First-principles data

r2SCAN with HSE06 band edges predicts that interstitial Ta in cubic Sc2O3 (space group Ia-3) (remark: a lower state may be missing) has a highest stable charge of 5 e and a lowest stable charge of -1 e.
r2SCAN+rVV10 with HSE06 band edges predicts that a Ca-on-Hf substitution (Ca_Hf) in CdI2-type HfS₂ (remark: a further charge may be stable) has a highest stable charge of -1 e and a lowest stable charge of -2 e.